Calculated properties

With r²SCAN+rVV10, we obtain for Au$_{3}$Ca$_{2}$Y (Cmcm, #63) a G-modulus of 25 GPa and a modulus of elasticity of 66 GPa. Calculations on Zr5Ge4 (P41212) with r²SCAN yield a G-modulus of 78 GPa and a modulus of elasticity of 196 GPa. With r²SCAN, we obtain for YZnPO (R-3m) a G-modulus of 62 GPa and a modulus of elasticity of 156 GPa. With r²SCAN, we obtain for MgN$_{3}$Ti$_{2}$ (Immm, #71) a G-modulus of 196 GPa and a modulus of elasticity of 466 GPa. With r²SCAN+rVV10, we obtain for GaN$_{3}$Sr$_{3}$ (P6$_{3}$/m, #176) a G-modulus of 43 GPa and a modulus of elasticity of 107 GPa. Calculations on NaSn4Te5 (Immm) with r²SCAN+rVV10 yield a G-modulus of 20 GPa and a modulus of elasticity of 52 GPa. With r²SCAN, we obtain for In$_{3}$PS$_{3}$ (Pmn2$_{1}$, #31) a G-modulus of 14 GPa and a modulus of elasticity of 37 GPa. With r²SCAN, we obtain for Er2GeSi2 (Immm) a G-modulus of 58 GPa and a modulus of elasticity of 143 GPa.